Simulation summary

[PBEsol on HSE06 geometries] diamond cubic Si [Fd-3m], interstitial Pt, charge +1, spin 1/2, about C2h symmetry, nucleus: Si with 4 Si at 2.32 to 2.60 Å and 1 Pt at 2.41 Å, 2.6 Å from the atom with the most spin, mean of 4 alike (remark: probably depends on the cell's size; the isotropic part lacks core polarization): isotropic ²⁹Si hyperfine coupling a = -2.56 MHz, axial ²⁹Si hyperfine coupling b (A∥ = a + 2b) = -2.19 MHz